tetragonal GeO₈SiZr₂ (space group I4̄m2); GGA-PBEsol; lowest zone-center optical phonon frequency (negative if imaginary): 113.2 cm-1; mean high-frequency relative permittivity: 4.354; isotropically averaged refractive index n(λ → ∞): 2.087; signed birefringence (n_ε − n_ω): 0.080
hexagonal B₂BaRh₃ (space group P6/mmm); GGA-PBEsol; density of states within about 0.2 eV of the Fermi energy: 0.312 states/eV per atom; G_VRH: 101.0 GPa; E_VRH: 258.4 GPa; C11: 333.6 GPa; C12: 128.0 GPa; C13: 109.4 GPa
tetragonal HfNTa₂ (space group P4/nmm); SCAN+rVV10; average volume per atom: 14.7 Å3/atom
tetragonal CaPt₂ScTa (space group I4̄m2); PET-MAD-S 1.6 (machine-learned potential); G_VRH: 39.89 GPa; E_VRH: 106.5 GPa; C11: 178.2 GPa; C12: 74.73 GPa; C13: 85.39 GPa; C33: 129.2 GPa
ScPb2NbO6 (space group Amm2); GGA-PBEsol; average volume per atom: 13.7 Å3/atom
orthorhombic As₃SbSc₄ (space group Cmmm); r²SCAN; Θ_D (elastic): 387.9 K
trigonal K₆O₂S (space group P3̄1m); SG4; lowest zone-center optical phonon frequency (negative if imaginary): 41.98 cm-1
Ga5PAsSb3 (space group R3m), +1.5% uniaxial strain along [11-20]; PET-OMat-S (machine-learned potential); energy difference ΔE with respect to the unstrained lattice: 1.398 meV/atom; longitudinal stress in uniaxial tension (+) or compression (−): 1.122 GPa
Cd4SeTe3 (space group Pm), -1.5% biaxial strain in the (001) plane, other dimensions held; bond-order (force field); energy difference ΔE with respect to the unstrained lattice: 4.386 meV/atom; ⟨σ_∥⟩ (tension positive): -1.495 GPa
tetragonal AsBaBrMg (space group P4/nmm); vdW-DF; calculated bandgap: 1.28 eV
orthorhombic PtSeSn (space group Pca2₁); HSE; calculated bandgap: 0.65 eV
orthorhombic B₂Cr₂In (space group Cmmm); GGA-PBEsol; density of states within about 0.4 eV of the Fermi energy: 0.721 states/eV per atom; maximum phonon frequency at Γ (simulation cell): 905.0 cm-1